| Compound | Space group | System | Method | Remark | Result |
|---|---|---|---|---|---|
| CsInS2 | I4/mcm | - | r2SCAN | - | orientationally averaged effective hole mass (harmonic average) 0.816 m_e |
| ErSb | Fm-3m | on the lattice of ErAs | PBEsol | - | mean NN distance 2.864 angstrom; average Sb-site bond length (6 nearest neighbors) 2.864 angstrom |
| SnSi4C5 | R3m | +4.5% biaxial strain in the (0001) plane, other dimensions held | PBE | - | strain energy per atom 64.98 meV atom⁻¹; ⟨σ∥⟩ (tension positive) 18.09 GPa |
| SnGeRhVTe6 | - | two-dimensional crystal, +1.2% biaxial strain in its plane | HSE06 | doubtful | E_vac − E_VBM 5.35 eV |